Simulation summary

crystal & symmetry & system & functional & result \\
\hline
Pt$_{5}$AlGa & P4/mmm & - & PET-OMat-S (machine-learned potential) & elastic stiffness coefficient c$_{44}$ 86.26 GPa; Poisson's ratio (Voigt–Reuss–Hill average) 0.345; aggregate compressional wave velocity V$_{P}$ 4.073 km/s; transverse sound velocity v$_{t}$ of the polycrystalline aggregate 1.980 km/s; elastic Debye temperature θ$_{D}$ 262.8 K \\
SrCaO$_{2}$ & P4/mmm & external pressure of 6 GPa & HSE06+BSE & n$_{BSE}$(589 nm) 2.042 \\